Relaxed structures from a DFT study of these cases:
- Mo(CO)6 adsorbed on a full inhibitor layer of 1,2,4-triazole (bound by triazole → C2H2N3* + ½ H2; 5.6 per nm²) on bare TiN(100)
- the reaction [C2H2N3]* + Mo(CO)6 → [C2H2N3]Mo(CO)5* + CO at a full inhibitor layer of 1,2,4-triazole (bound by triazole → C2H2N3* + ½ H2; 5.6 per nm²) on bare TiN(100)
- the reaction Mo(CO)6 → Mo(CO)5* + CO* at a full inhibitor layer of 1,2,4-triazole (bound by triazole → C2H2N3* + ½ H2; 5.6 per nm²) on bare TiN(100)
- Mo(CO)6 adsorbed on a full inhibitor layer of 1,2,4-triazole (bound by triazole → C2H2N3* + ½ H2; 5.6 per nm²), less one molecule per cell, on bare TiN(100)
- the reaction [C2H2N3]* + Mo(CO)6 → [C2H2N3]Mo(CO)5* + CO at a full inhibitor layer of 1,2,4-triazole (bound by triazole → C2H2N3* + ½ H2; 5.6 per nm²), less one molecule per cell, on bare TiN(100)
- the reaction Mo(CO)6 → Mo(CO)5* + CO* at a full inhibitor layer of 1,2,4-triazole (bound by triazole → C2H2N3* + ½ H2; 5.6 per nm²), less one molecule per cell, on bare TiN(100)

They can include metastable forms and reference structures, such as a clean host or a free molecule. Learned potentials proposed many of the starting structures, and made any amorphous part.

A slab (C26H20MoN110O6Ti80), relaxed in r2SCAN+rVV10 with the first 80 atoms held:
243
Lattice="13.3585 0 0 0 13.3585 0 0 0 30" pbc="T T F"
N 0 0 6
N 6.679 0 6
Ti 4.676 0.668 6
Ti 11.355 0.668 6
N 2.672 1.336 6
N 9.351 1.336 6
Ti 0.668 2.004 6
Ti 7.347 2.004 6
N 5.343 2.672 6
N 12.023 2.672 6
Ti 3.34 3.34 6
Ti 10.019 3.34 6
N 1.336 4.008 6
N 8.015 4.008 6
Ti 6.011 4.676 6
Ti 12.691 4.676 6
N 4.008 5.343 6
N 10.687 5.343 6
Ti 2.004 6.011 6
Ti 8.683 6.011 6
N 0 6.679 6
N 6.679 6.679 6
Ti 4.676 7.347 6
Ti 11.355 7.347 6
N 2.672 8.015 6
N 9.351 8.015 6
Ti 0.668 8.683 6
Ti 7.347 8.683 6
N 5.343 9.351 6
N 12.023 9.351 6
Ti 3.34 10.019 6
Ti 10.019 10.019 6
N 1.336 10.687 6
N 8.015 10.687 6
Ti 6.011 11.355 6
Ti 12.691 11.355 6
N 4.008 12.023 6
N 10.687 12.023 6
Ti 2.004 12.691 6
Ti 8.683 12.691 6
Ti 0 0 8.112
Ti 6.679 0 8.112
N 4.676 0.668 8.112
N 11.355 0.668 8.112
Ti 2.672 1.336 8.112
Ti 9.351 1.336 8.112
N 0.668 2.004 8.112
N 7.347 2.004 8.112
Ti 5.343 2.672 8.112
Ti 12.023 2.672 8.112
N 3.34 3.34 8.112
N 10.019 3.34 8.112
Ti 1.336 4.008 8.112
Ti 8.015 4.008 8.112
N 6.011 4.676 8.112
N 12.691 4.676 8.112
Ti 4.008 5.343 8.112
Ti 10.687 5.343 8.112
N 2.004 6.011 8.112
N 8.683 6.011 8.112
Ti 0 6.679 8.112
Ti 6.679 6.679 8.112
N 4.676 7.347 8.112
N 11.355 7.347 8.112
Ti 2.672 8.015 8.112
Ti 9.351 8.015 8.112
N 0.668 8.683 8.112
N 7.347 8.683 8.112
Ti 5.343 9.351 8.112
Ti 12.023 9.351 8.112
N 3.34 10.019 8.112
N 10.019 10.019 8.112
Ti 1.336 10.687 8.112
Ti 8.015 10.687 8.112
N 6.011 11.355 8.112
N 12.691 11.355 8.112
Ti 4.008 12.023 8.112
Ti 10.687 12.023 8.112
N 2.004 12.691 8.112
N 8.683 12.691 8.112
Ti 4.672 0.674 10.228
Ti 11.35 0.67 10.214
Ti 0.676 2.01 10.217
Ti 7.359 1.989 10.231
N 5.356 2.67 10.249
N 12.022 2.674 10.248
Ti 3.358 3.349 10.222
Ti 6.028 4.674 10.218
Ti 12.692 4.676 10.238
Ti 2 6.018 10.249
Ti 4.668 7.349 10.215
Ti 0.668 8.678 10.247
Ti 7.34 8.671 10.224
N 5.331 9.352 10.249
Ti 3.319 10.035 10.236
Ti 10.024 10.014 10.232
Ti 6.002 11.341 10.232
Ti 12.69 11.367 10.225
N 10.678 12.022 10.247
Ti 8.666 12.676 10.225
N 0.004 0.006 10.252
N 2.676 1.341 10.257
N 9.351 1.33 10.257
Ti 10.019 3.344 10.254
N 1.346 4.015 10.253
N 8.026 4.001 10.264
N 4.01 5.348 10.251
N 10.692 5.343 10.274
Ti 8.697 6.007 10.259
N 6.685 6.673 10.251
N 13.357 6.678 10.27
Ti 11.354 7.35 10.252
N 2.666 8.021 10.261
N 9.349 8.012 10.266
N 12.027 9.354 10.26
N 1.326 10.694 10.267
N 8.011 10.673 10.256
N 4.004 12.03 10.262
Ti 2.005 12.697 10.255
N 6.67 13.349 10.256
N 11.343 0.665 12.194
N 0.686 2.009 12.197
N 6.027 4.666 12.2
N 4.666 7.354 12.195
N 4.664 0.719 12.275
N 7.372 1.94 12.272
N 3.406 3.372 12.264
N 12.72 4.631 12.289
N 11.339 7.394 12.309
N 0.685 8.652 12.304
N 7.295 8.651 12.272
N 10.051 10.044 12.292
N 3.306 10.074 12.278
N 6.016 11.301 12.288
N 12.662 11.41 12.271
N 8.627 12.649 12.273
Ti 0.001 0.023 12.382
Ti 9.352 1.311 12.389
Ti 2.678 1.354 12.381
Ti 5.37 2.681 12.373
Ti 12.026 2.669 12.367
N 10.029 3.323 12.43
Ti 1.364 4.012 12.368
Ti 8.035 3.994 12.391
Ti 10.691 5.344 12.399
Ti 4.022 5.357 12.385
N 2.015 6.012 12.433
N 8.681 6.009 12.437
Ti 0.002 6.667 12.394
Ti 6.681 6.663 12.38
Ti 2.666 8.021 12.393
Ti 9.344 8.018 12.388
Ti 5.321 9.342 12.373
Ti 12.025 9.364 12.378
Ti 1.315 10.715 12.394
Ti 8.004 10.658 12.374
Ti 3.994 12.037 12.384
Ti 10.672 12.027 12.368
N 1.997 12.713 12.444
Ti 6.669 13.328 12.375
N 12.386 1.981 14.336
N 9.678 0.56 14.405
N 12.985 0.743 14.377
N 2.378 2.105 14.403
N 6.097 2.991 14.393
N 1.763 3.336 14.365
N 7.34 3.585 14.391
N 4.742 5.711 14.376
N 11.406 5.703 14.433
N 5.975 6.324 14.36
N 12.646 6.3 14.438
N 3.373 8.429 14.396
N 8.969 8.721 14.413
N 4.611 9.037 14.383
N 12.698 9.737 14.405
N 8.328 9.941 14.413
N 0.555 10.387 14.427
N 4.703 12.41 14.4
N 10.284 12.68 14.375
N 5.959 12.98 14.41
C 12.187 2.326 15.606
C 1.635 3.713 15.635
C 6.288 6.524 15.642
C 10.357 12.288 15.649
C 13.09 0.45 15.676
C 9.451 0.803 15.699
C 2.565 1.851 15.701
C 5.822 2.752 15.677
C 7.698 3.647 15.674
C 4.426 5.594 15.669
C 11.068 5.586 15.717
C 12.939 6.49 15.725
C 2.999 8.434 15.676
C 9.147 8.418 15.7
C 4.866 9.35 15.655
C 12.388 9.518 15.684
C 8.18 10.263 15.7
C 0.859 10.506 15.72
C 4.364 12.286 15.683
C 6.256 13.154 15.701
H 11.734 3.263 15.884
H 1.164 4.64 15.917
H 7.202 7.009 15.946
H 10.8 11.351 15.944
H 7.183 0.232 16.033
H 8.993 1.714 16.05
H 4.899 2.302 16.001
H 8.639 4.059 15.996
H 3.511 5.135 16.008
H 10.137 5.15 16.038
H 9.636 7.51 16.018
H 2.063 8.022 16.012
H 11.482 9.017 15.985
H 5.781 9.829 15.964
H 7.717 11.182 16.021
H 3.432 11.85 15.997
H 0.155 12.883 16.034
H 3.022 0.941 16.057
H 0.499 6.944 16.057
H 1.77 10.964 16.066
N 12.606 1.406 16.473
N 2.134 2.829 16.502
N 6.794 3.134 16.509
N 5.357 6.085 16.488
N 3.886 9.004 16.492
N 8.672 9.344 16.537
N 13.302 9.984 16.54
N 5.294 12.734 16.529
N 9.841 13.172 16.504
N 11.99 6.058 16.561
O 10.678 3.411 18.096
O 1.414 5.479 18.19
O 1.227 0.847 18.778
C 11.6 3.4 18.779
C 0.845 4.726 18.842
C 0.718 1.781 19.188
Mo 13.192 3.434 20.061
C 12.339 5.043 21.007
C 12.173 2.161 21.322
C 1.407 3.507 21.389
O 11.867 5.939 21.533
O 11.612 1.457 22.021
O 2.274 3.551 22.128

A slab (C26H20MoN110O6Ti80), relaxed in r2SCAN+rVV10 with the first 80 atoms held:
243
Lattice="13.3585 0 0 0 13.3585 0 0 0 30" pbc="T T F"
N 0 0 6
N 6.679 0 6
Ti 4.676 0.668 6
Ti 11.355 0.668 6
N 2.672 1.336 6
N 9.351 1.336 6
Ti 0.668 2.004 6
Ti 7.347 2.004 6
N 5.343 2.672 6
N 12.023 2.672 6
Ti 3.34 3.34 6
Ti 10.019 3.34 6
N 1.336 4.008 6
N 8.015 4.008 6
Ti 6.011 4.676 6
Ti 12.691 4.676 6
N 4.008 5.343 6
N 10.687 5.343 6
Ti 2.004 6.011 6
Ti 8.683 6.011 6
N 0 6.679 6
N 6.679 6.679 6
Ti 4.676 7.347 6
Ti 11.355 7.347 6
N 2.672 8.015 6
N 9.351 8.015 6
Ti 0.668 8.683 6
Ti 7.347 8.683 6
N 5.343 9.351 6
N 12.023 9.351 6
Ti 3.34 10.019 6
Ti 10.019 10.019 6
N 1.336 10.687 6
N 8.015 10.687 6
Ti 6.011 11.355 6
Ti 12.691 11.355 6
N 4.008 12.023 6
N 10.687 12.023 6
Ti 2.004 12.691 6
Ti 8.683 12.691 6
Ti 0 0 8.112
Ti 6.679 0 8.112
N 4.676 0.668 8.112
N 11.355 0.668 8.112
Ti 2.672 1.336 8.112
Ti 9.351 1.336 8.112
N 0.668 2.004 8.112
N 7.347 2.004 8.112
Ti 5.343 2.672 8.112
Ti 12.023 2.672 8.112
N 3.34 3.34 8.112
N 10.019 3.34 8.112
Ti 1.336 4.008 8.112
Ti 8.015 4.008 8.112
N 6.011 4.676 8.112
N 12.691 4.676 8.112
Ti 4.008 5.343 8.112
Ti 10.687 5.343 8.112
N 2.004 6.011 8.112
N 8.683 6.011 8.112
Ti 0 6.679 8.112
Ti 6.679 6.679 8.112
N 4.676 7.347 8.112
N 11.355 7.347 8.112
Ti 2.672 8.015 8.112
Ti 9.351 8.015 8.112
N 0.668 8.683 8.112
N 7.347 8.683 8.112
Ti 5.343 9.351 8.112
Ti 12.023 9.351 8.112
N 3.34 10.019 8.112
N 10.019 10.019 8.112
Ti 1.336 10.687 8.112
Ti 8.015 10.687 8.112
N 6.011 11.355 8.112
N 12.691 11.355 8.112
Ti 4.008 12.023 8.112
Ti 10.687 12.023 8.112
N 2.004 12.691 8.112
N 8.683 12.691 8.112
Ti 4.672 0.675 10.227
Ti 11.351 0.67 10.215
Ti 0.676 2.01 10.217
Ti 7.359 1.989 10.231
N 5.356 2.67 10.249
N 12.022 2.675 10.248
Ti 3.358 3.348 10.222
Ti 6.027 4.674 10.218
Ti 12.692 4.675 10.237
Ti 2 6.018 10.248
Ti 4.669 7.349 10.215
Ti 0.668 8.678 10.246
Ti 7.339 8.671 10.224
N 5.331 9.352 10.249
Ti 3.319 10.034 10.236
Ti 10.025 10.014 10.232
Ti 6.002 11.341 10.231
Ti 12.69 11.367 10.225
N 10.678 12.022 10.247
Ti 8.666 12.677 10.224
N 0.004 0.005 10.252
N 2.676 1.341 10.256
N 9.351 1.331 10.257
Ti 10.019 3.343 10.253
N 1.346 4.015 10.253
N 8.026 4.001 10.264
N 4.01 5.348 10.251
N 10.691 5.344 10.274
Ti 8.697 6.007 10.258
N 6.686 6.673 10.251
N 13.357 6.678 10.27
Ti 11.354 7.35 10.252
N 2.666 8.021 10.261
N 9.349 8.013 10.266
N 12.027 9.354 10.26
N 1.326 10.694 10.266
N 8.011 10.673 10.256
N 4.004 12.03 10.262
Ti 2.006 12.697 10.254
N 6.67 13.349 10.256
N 11.343 0.665 12.194
N 0.686 2.009 12.197
N 6.027 4.666 12.2
N 4.666 7.355 12.195
N 4.664 0.719 12.275
N 7.372 1.94 12.272
N 3.407 3.373 12.264
N 12.72 4.631 12.288
N 11.339 7.395 12.308
N 0.685 8.652 12.303
N 7.295 8.651 12.272
N 10.052 10.044 12.292
N 3.306 10.074 12.278
N 6.016 11.301 12.288
N 12.662 11.41 12.271
N 8.627 12.649 12.273
Ti 0.002 0.023 12.383
Ti 9.352 1.311 12.389
Ti 2.679 1.353 12.382
Ti 5.37 2.681 12.374
Ti 12.026 2.669 12.367
N 10.029 3.323 12.43
Ti 1.364 4.012 12.368
Ti 8.035 3.994 12.391
Ti 10.69 5.344 12.398
Ti 4.021 5.357 12.385
N 2.015 6.012 12.434
N 8.681 6.01 12.437
Ti 0.003 6.667 12.394
Ti 6.682 6.663 12.38
Ti 2.666 8.021 12.393
Ti 9.344 8.018 12.387
Ti 5.322 9.342 12.373
Ti 12.025 9.363 12.378
Ti 1.315 10.715 12.393
Ti 8.004 10.659 12.373
Ti 3.993 12.036 12.384
Ti 10.672 12.026 12.368
N 1.997 12.713 12.444
Ti 6.669 13.329 12.374
N 12.386 1.982 14.336
N 9.68 0.559 14.405
N 12.985 0.744 14.379
N 2.379 2.105 14.404
N 6.098 2.992 14.393
N 1.763 3.335 14.365
N 7.341 3.585 14.391
N 4.742 5.711 14.376
N 11.405 5.704 14.432
N 5.975 6.324 14.36
N 12.646 6.301 14.437
N 3.373 8.429 14.396
N 8.968 8.722 14.413
N 4.611 9.036 14.383
N 12.698 9.737 14.405
N 8.328 9.941 14.413
N 0.556 10.387 14.426
N 4.704 12.409 14.4
N 10.285 12.68 14.375
N 5.959 12.98 14.41
C 12.189 2.33 15.606
C 1.636 3.713 15.635
C 6.291 6.52 15.642
C 10.36 12.288 15.649
C 13.091 0.454 15.678
C 9.454 0.803 15.699
C 2.567 1.852 15.702
C 5.825 2.749 15.678
C 7.701 3.643 15.674
C 4.428 5.591 15.669
C 11.067 5.59 15.716
C 12.938 6.492 15.724
C 3 8.432 15.676
C 9.147 8.419 15.7
C 4.867 9.347 15.655
C 12.389 9.518 15.684
C 8.181 10.264 15.7
C 0.861 10.506 15.719
C 4.367 12.283 15.683
C 6.258 13.152 15.7
H 11.737 3.268 15.882
H 1.165 4.641 15.914
H 7.205 7.003 15.946
H 10.802 11.35 15.944
H 7.185 0.231 16.031
H 4.902 2.299 16.002
H 8.643 4.054 15.995
H 3.513 5.132 16.008
H 10.135 5.156 16.036
H 9.637 7.512 16.018
H 2.064 8.019 16.012
H 11.483 9.017 15.986
H 5.782 9.825 15.964
H 7.718 11.184 16.021
H 3.436 11.846 15.998
H 0.156 12.887 16.036
H 3.026 0.943 16.058
H 8.997 1.714 16.05
H 0.498 6.948 16.055
H 1.772 10.963 16.064
N 12.609 1.411 16.474
N 2.135 2.831 16.503
N 6.798 3.128 16.509
N 5.36 6.079 16.488
N 3.888 8.999 16.493
N 8.673 9.346 16.537
N 13.303 9.984 16.539
N 5.298 12.731 16.529
N 9.846 13.172 16.505
N 11.988 6.063 16.56
O 10.65 3.424 18.081
O 1.407 5.492 18.18
C 11.567 3.434 18.772
C 0.821 4.76 18.839
O 1.187 0.898 18.852
C 0.674 1.838 19.244
Mo 13.138 3.508 20.075
C 12.272 5.15 20.947
C 12.097 2.276 21.358
C 1.321 3.611 21.439
O 11.79 6.066 21.427
O 11.518 1.597 22.068
O 2.17 3.672 22.198

A slab (C26H20MoN110O6Ti80), relaxed in r2SCAN+rVV10 with the first 80 atoms held:
243
Lattice="13.3585 0 0 0 13.3585 0 0 0 30" pbc="T T F"
N 0 0 6
N 6.679 0 6
Ti 4.676 0.668 6
Ti 11.355 0.668 6
N 2.672 1.336 6
N 9.351 1.336 6
Ti 0.668 2.004 6
Ti 7.347 2.004 6
N 5.343 2.672 6
N 12.023 2.672 6
Ti 3.34 3.34 6
Ti 10.019 3.34 6
N 1.336 4.008 6
N 8.015 4.008 6
Ti 6.011 4.676 6
Ti 12.691 4.676 6
N 4.008 5.343 6
N 10.687 5.343 6
Ti 2.004 6.011 6
Ti 8.683 6.011 6
N 0 6.679 6
N 6.679 6.679 6
Ti 4.676 7.347 6
Ti 11.355 7.347 6
N 2.672 8.015 6
N 9.351 8.015 6
Ti 0.668 8.683 6
Ti 7.347 8.683 6
N 5.343 9.351 6
N 12.023 9.351 6
Ti 3.34 10.019 6
Ti 10.019 10.019 6
N 1.336 10.687 6
N 8.015 10.687 6
Ti 6.011 11.355 6
Ti 12.691 11.355 6
N 4.008 12.023 6
N 10.687 12.023 6
Ti 2.004 12.691 6
Ti 8.683 12.691 6
Ti 0 0 8.112
Ti 6.679 0 8.112
N 4.676 0.668 8.112
N 11.355 0.668 8.112
Ti 2.672 1.336 8.112
Ti 9.351 1.336 8.112
N 0.668 2.004 8.112
N 7.347 2.004 8.112
Ti 5.343 2.672 8.112
Ti 12.023 2.672 8.112
N 3.34 3.34 8.112
N 10.019 3.34 8.112
Ti 1.336 4.008 8.112
Ti 8.015 4.008 8.112
N 6.011 4.676 8.112
N 12.691 4.676 8.112
Ti 4.008 5.343 8.112
Ti 10.687 5.343 8.112
N 2.004 6.011 8.112
N 8.683 6.011 8.112
Ti 0 6.679 8.112
Ti 6.679 6.679 8.112
N 4.676 7.347 8.112
N 11.355 7.347 8.112
Ti 2.672 8.015 8.112
Ti 9.351 8.015 8.112
N 0.668 8.683 8.112
N 7.347 8.683 8.112
Ti 5.343 9.351 8.112
Ti 12.023 9.351 8.112
N 3.34 10.019 8.112
N 10.019 10.019 8.112
Ti 1.336 10.687 8.112
Ti 8.015 10.687 8.112
N 6.011 11.355 8.112
N 12.691 11.355 8.112
Ti 4.008 12.023 8.112
Ti 10.687 12.023 8.112
N 2.004 12.691 8.112
N 8.683 12.691 8.112
Ti 4.672 0.676 10.229
Ti 11.352 0.67 10.215
Ti 0.676 2.011 10.22
Ti 7.356 1.99 10.231
N 12.022 2.675 10.249
Ti 3.357 3.349 10.225
Ti 6.027 4.674 10.218
Ti 12.692 4.674 10.239
Ti 2 6.016 10.248
Ti 4.668 7.349 10.215
Ti 0.668 8.678 10.246
Ti 7.34 8.671 10.224
N 5.331 9.352 10.249
Ti 3.319 10.035 10.236
Ti 10.025 10.012 10.231
Ti 6.002 11.342 10.23
Ti 12.692 11.366 10.227
N 10.679 12.021 10.244
Ti 8.665 12.676 10.225
N 0.004 0.006 10.253
N 2.676 1.342 10.257
N 9.35 1.33 10.253
N 5.355 2.67 10.252
Ti 10.019 3.344 10.255
N 1.346 4.014 10.258
N 8.026 4.002 10.261
N 4.009 5.348 10.251
N 10.692 5.344 10.276
Ti 8.698 6.008 10.258
N -0.001 6.677 10.269
N 6.686 6.673 10.251
Ti 11.355 7.348 10.252
N 2.666 8.02 10.26
N 9.349 8.012 10.265
N 12.027 9.353 10.258
N 1.326 10.695 10.267
N 8.011 10.673 10.253
N 4.003 12.03 10.261
Ti 2.004 12.698 10.255
N 6.67 13.349 10.255
N 11.34 0.663 12.2
N 0.685 2.01 12.201
N 6.028 4.665 12.2
N 4.666 7.355 12.193
N 4.663 0.719 12.277
N 7.369 1.941 12.274
N 3.405 3.376 12.267
N 12.718 4.629 12.29
N 11.339 7.394 12.308
N 0.685 8.653 12.304
N 7.295 8.651 12.273
N 10.052 10.041 12.289
N 3.308 10.075 12.277
N 6.017 11.301 12.285
N 12.664 11.408 12.273
Ti 10.674 12.021 12.347
N 8.631 12.649 12.28
Ti 0 0.028 12.381
Ti 9.349 1.303 12.364
Ti 2.681 1.352 12.382
Ti 5.375 2.686 12.378
Ti 12.017 2.672 12.367
N 10.028 3.324 12.429
Ti 1.363 4.006 12.381
Ti 8.04 3.995 12.383
Ti 10.689 5.348 12.404
Ti 4.017 5.36 12.382
N 2.015 6.011 12.435
N 8.682 6.01 12.437
Ti 0.006 6.662 12.393
Ti 6.685 6.661 12.378
Ti 2.664 8.026 12.389
Ti 9.343 8.021 12.387
Ti 5.324 9.339 12.372
Ti 12.028 9.358 12.375
Ti 1.311 10.719 12.395
Ti 8.004 10.663 12.366
Ti 3.993 12.033 12.381
N 1.996 12.713 12.446
Ti 6.665 13.332 12.37
N 12.37 1.993 14.349
N 9.67 0.533 14.413
N 12.985 0.763 14.381
N 2.399 2.096 14.399
N 6.122 3.007 14.416
N 1.763 3.317 14.393
N 7.367 3.594 14.382
N 4.741 5.715 14.365
N 11.412 5.716 14.445
N 5.98 6.315 14.362
N 12.664 6.289 14.428
N 3.365 8.442 14.387
N 8.962 8.735 14.418
N 4.616 9.02 14.386
N 12.694 9.725 14.405
N 8.328 9.957 14.403
N 0.542 10.39 14.438
N 4.708 12.389 14.398
N 10.295 12.664 14.399
N 5.95 12.987 14.41
C 12.207 2.347 15.623
C 6.293 6.483 15.648
C 13.137 0.482 15.676
C 9.459 0.815 15.686
C 2.639 1.832 15.686
C 5.891 2.753 15.707
C 7.771 3.639 15.65
C 1.671 3.674 15.676
C 4.42 5.574 15.652
C 11.094 5.619 15.738
C 12.984 6.48 15.708
C 2.983 8.438 15.663
C 9.128 8.442 15.709
C 4.875 9.301 15.665
C 12.37 9.507 15.681
C 8.173 10.292 15.685
C 0.825 10.524 15.735
C 4.385 12.222 15.679
C 10.411 12.296 15.668
C 6.251 13.137 15.701
H 11.757 3.282 15.916
H 8.728 4.043 15.938
H 7.166 0.241 16.035
H 3.128 0.926 16.01
H 8.982 1.718 16.028
H 1.192 4.588 15.991
H 3.498 5.121 15.974
H 0.565 6.904 16.019
H 7.213 6.95 15.964
H 9.611 7.535 16.04
H 2.033 8.05 15.986
H 11.47 8.989 15.972
H 5.802 9.749 15.986
H 7.7 11.212 15.992
H 10.878 11.379 15.988
H 3.468 11.75 15.989
H 0.229 12.924 16.025
H 4.977 2.308 16.061
H 10.158 5.211 16.082
H 1.722 11.002 16.092
N 12.667 1.437 16.482
N 2.216 2.789 16.513
N 6.897 3.117 16.51
N 5.354 6.038 16.484
N 3.883 8.967 16.493
N 8.653 9.379 16.535
N 13.263 9.995 16.546
N 5.311 12.672 16.529
N 9.896 13.206 16.512
N 12.039 6.078 16.562
O 10.335 3.159 18.239
C 2.247 6.253 18.222
C 10.22 2.038 18.461
Mo 9.954 0.044 18.775
C 11.98 13.036 18.8
C 7.933 0.401 18.917
O 13.094 12.796 18.876
O 6.826 0.621 19.089
C 9.702 11.391 19.155
O 2.567 6.257 19.298
O 9.604 10.303 19.483
C 10.052 0.325 20.742
O 10.109 0.499 21.875

A slab (C25H20MoN110O5Ti80), relaxed in r2SCAN+rVV10 with the first 80 atoms held:
241
Lattice="13.3585 0 0 0 13.3585 0 0 0 30" pbc="T T F"
N 0 0 6
N 6.679 0 6
Ti 4.676 0.668 6
Ti 11.355 0.668 6
N 2.672 1.336 6
N 9.351 1.336 6
Ti 0.668 2.004 6
Ti 7.347 2.004 6
N 5.343 2.672 6
N 12.023 2.672 6
Ti 3.34 3.34 6
Ti 10.019 3.34 6
N 1.336 4.008 6
N 8.015 4.008 6
Ti 6.011 4.676 6
Ti 12.691 4.676 6
N 4.008 5.343 6
N 10.687 5.343 6
Ti 2.004 6.011 6
Ti 8.683 6.011 6
N 0 6.679 6
N 6.679 6.679 6
Ti 4.676 7.347 6
Ti 11.355 7.347 6
N 2.672 8.015 6
N 9.351 8.015 6
Ti 0.668 8.683 6
Ti 7.347 8.683 6
N 5.343 9.351 6
N 12.023 9.351 6
Ti 3.34 10.019 6
Ti 10.019 10.019 6
N 1.336 10.687 6
N 8.015 10.687 6
Ti 6.011 11.355 6
Ti 12.691 11.355 6
N 4.008 12.023 6
N 10.687 12.023 6
Ti 2.004 12.691 6
Ti 8.683 12.691 6
Ti 0 0 8.112
Ti 6.679 0 8.112
N 4.676 0.668 8.112
N 11.355 0.668 8.112
Ti 2.672 1.336 8.112
Ti 9.351 1.336 8.112
N 0.668 2.004 8.112
N 7.347 2.004 8.112
Ti 5.343 2.672 8.112
Ti 12.023 2.672 8.112
N 3.34 3.34 8.112
N 10.019 3.34 8.112
Ti 1.336 4.008 8.112
Ti 8.015 4.008 8.112
N 6.011 4.676 8.112
N 12.691 4.676 8.112
Ti 4.008 5.343 8.112
Ti 10.687 5.343 8.112
N 2.004 6.011 8.112
N 8.683 6.011 8.112
Ti 0 6.679 8.112
Ti 6.679 6.679 8.112
N 4.676 7.347 8.112
N 11.355 7.347 8.112
Ti 2.672 8.015 8.112
Ti 9.351 8.015 8.112
N 0.668 8.683 8.112
N 7.347 8.683 8.112
Ti 5.343 9.351 8.112
Ti 12.023 9.351 8.112
N 3.34 10.019 8.112
N 10.019 10.019 8.112
Ti 1.336 10.687 8.112
Ti 8.015 10.687 8.112
N 6.011 11.355 8.112
N 12.691 11.355 8.112
Ti 4.008 12.023 8.112
Ti 10.687 12.023 8.112
N 2.004 12.691 8.112
N 8.683 12.691 8.112
Ti 4.672 0.675 10.229
Ti 11.352 0.67 10.215
Ti 0.676 2.011 10.22
Ti 7.356 1.99 10.231
N 12.022 2.675 10.249
Ti 3.357 3.349 10.225
Ti 6.027 4.674 10.219
Ti 12.692 4.674 10.239
Ti 2 6.016 10.249
Ti 4.668 7.349 10.215
Ti 0.669 8.678 10.246
Ti 7.34 8.671 10.223
N 5.331 9.351 10.249
Ti 3.318 10.035 10.236
Ti 10.025 10.012 10.232
Ti 6.002 11.342 10.23
Ti 12.692 11.366 10.227
N 10.679 12.021 10.245
Ti 8.665 12.676 10.226
N 0.004 0.006 10.253
N 2.676 1.342 10.256
N 9.35 1.33 10.253
N 5.355 2.67 10.252
Ti 10.019 3.344 10.256
N 1.346 4.015 10.258
N 8.026 4.002 10.261
N 4.009 5.348 10.252
N 10.692 5.344 10.276
Ti 8.697 6.007 10.258
N -0.001 6.677 10.269
N 6.686 6.673 10.25
Ti 11.355 7.348 10.252
N 2.666 8.02 10.261
N 9.349 8.012 10.265
N 12.027 9.353 10.259
N 1.326 10.694 10.267
N 8.011 10.673 10.253
N 4.003 12.03 10.261
Ti 2.004 12.698 10.255
N 6.67 13.349 10.255
N 11.34 0.663 12.201
N 0.685 2.01 12.201
N 6.028 4.665 12.2
N 4.666 7.354 12.194
N 4.663 0.719 12.277
N 7.369 1.941 12.274
N 3.405 3.376 12.267
N 12.718 4.63 12.29
N 11.339 7.394 12.309
N 0.685 8.653 12.305
N 7.296 8.651 12.272
N 10.052 10.041 12.289
N 3.307 10.074 12.278
N 6.017 11.301 12.285
N 12.664 11.409 12.273
Ti 10.675 12.022 12.348
N 8.631 12.649 12.28
Ti 0.001 0.028 12.381
Ti 9.348 1.304 12.364
Ti 2.682 1.353 12.381
Ti 5.375 2.685 12.378
Ti 12.018 2.671 12.366
N 10.028 3.324 12.429
Ti 1.363 4.007 12.38
Ti 8.039 3.995 12.384
Ti 10.69 5.347 12.403
Ti 4.018 5.36 12.385
N 2.015 6.011 12.436
N 8.682 6.01 12.437
Ti 0.006 6.663 12.392
Ti 6.684 6.662 12.378
Ti 2.665 8.026 12.391
Ti 9.343 8.02 12.387
Ti 5.324 9.339 12.371
Ti 12.027 9.359 12.375
Ti 1.311 10.718 12.395
Ti 8.005 10.662 12.366
Ti 3.992 12.033 12.381
N 1.996 12.713 12.445
Ti 6.665 13.331 12.37
N 12.369 1.992 14.349
N 9.667 0.537 14.411
N 12.987 0.763 14.381
N 2.402 2.096 14.396
N 6.121 3.003 14.415
N 1.763 3.315 14.393
N 7.363 3.596 14.383
N 4.743 5.714 14.373
N 11.415 5.71 14.445
N 5.98 6.318 14.358
N 12.661 6.295 14.429
N 3.37 8.442 14.395
N 8.963 8.734 14.418
N 4.621 9.021 14.383
N 12.693 9.73 14.405
N 8.33 9.957 14.403
N 0.544 10.39 14.437
N 4.707 12.389 14.397
N 10.294 12.668 14.402
N 5.949 12.985 14.41
C 12.194 2.341 15.623
C 6.308 6.484 15.641
C 13.128 0.479 15.677
C 9.448 0.82 15.682
C 2.632 1.823 15.683
C 5.89 2.744 15.705
C 7.765 3.639 15.652
C 1.658 3.662 15.678
C 4.44 5.567 15.665
C 11.09 5.621 15.737
C 12.969 6.503 15.71
C 3 8.444 15.676
C 9.136 8.444 15.709
C 4.89 9.31 15.658
C 12.364 9.522 15.681
C 8.181 10.294 15.685
C 0.825 10.53 15.734
C 4.383 12.22 15.678
C 10.403 12.302 15.672
C 6.251 13.133 15.702
H 11.739 3.274 15.915
H 8.719 4.048 15.943
H 7.229 6.953 15.947
H 7.166 0.235 16.036
H 3.12 0.917 16.006
H 8.967 1.722 16.02
H 1.165 4.569 15.993
H 3.528 5.1 15.998
H 0.537 6.957 16.018
H 9.62 7.538 16.04
H 2.051 8.062 16.008
H 11.461 9.011 15.974
H 5.819 9.76 15.969
H 7.71 11.215 15.993
H 10.87 11.387 15.997
H 3.467 11.749 15.988
H 0.219 12.921 16.027
H 4.977 2.293 16.057
H 10.156 5.205 16.078
H 1.724 11.005 16.09
N 12.649 1.43 16.483
N 2.198 2.773 16.514
N 6.893 3.11 16.51
N 5.383 6.031 16.486
N 3.905 8.979 16.496
N 8.666 9.384 16.535
N 13.259 10.01 16.546
N 5.31 12.668 16.528
N 9.881 13.212 16.512
N 12.024 6.099 16.562
O 10.321 3.171 18.225
C 10.201 2.051 18.453
Mo 9.925 0.061 18.775
C 11.949 13.041 18.81
C 7.906 0.432 18.908
O 13.061 12.795 18.889
O 6.799 0.659 19.075
C 9.651 11.412 19.166
O 9.535 10.328 19.503
C 10.016 0.351 20.742
O 10.069 0.531 21.873
